Simulation summary

Calculations on a Sn atom (bonded to 4 Cl, and to N of the surface) of intact adsorbed SnCl4 on β-Si3N4(0001) slab terminated by 6.0 NH2 and 6.0 NH per square nanometer of surface (adsorbed at a surface density of 0.67 × 10¹⁴ per cm²) with r2SCAN+rVV10 yield a shortest Sn–Cl bond length of 2.35 Å, a d_max(Sn–Cl) of 2.42 Å, a Sn–N bond length to the surface of 2.15 Å and a height relative to the topmost heavy atom of the surface before adsorption of 2.1 Å.